## Y<sub>2</sub>Pt<sub>4</sub>Ge<sub>3</sub>Sb in P-4m2
r²SCAN results
mean net atomic charge of Y from Bader analysis: 1.82 e
mean net atomic charge of Pt from Bader analysis: -1.16 e
mean net atomic charge of Ge from Bader analysis: 0.20 e
mean net atomic charge of Sb from Bader analysis: 0.39 e

## CaFeRuB<sub>2</sub> in I-4m2
r²SCAN results
mean net atomic charge of Ca from Bader analysis: 1.44 e
mean net atomic charge of Fe from Bader analysis: 0.28 e
mean net atomic charge of Ru from Bader analysis: -0.52 e
mean net atomic charge of B from Bader analysis: -0.61 e

## HfNb<sub>2</sub>In in Imm2
r²SCAN results
mean net atomic charge of Hf from Bader analysis: 0.90 e
mean net atomic charge of Nb from Bader analysis: -0.07 e
mean net atomic charge of In from Bader analysis: -0.76 e

## Ca2CrTiO6 in P21/c
r²SCAN+U results
mean net atomic charge of Ca from Bader analysis: 1.60 e
mean net atomic charge of Cr from Bader analysis: 2.10 e
mean net atomic charge of Ti from Bader analysis: 2.36 e
mean net atomic charge of O from Bader analysis: -1.28 e